Computed values

Calculations on the (110) surface of α-tin(II) sulfide (space group Pnma) with r²SCAN yield a surface energy per unit area of 0.3 J/m². With r²SCAN, we obtain for the (100) surface of Cu2 Mo4 O13 (space group P-1) a ΔE_ads(H2O) at a metal/metalloid cation site of -0.81 eV, a ΔE_ads(CO) at a metal/metalloid cation site of -0.86 eV and a cation-site adsorption energy of CO relative to that of H2O of -0.05 eV.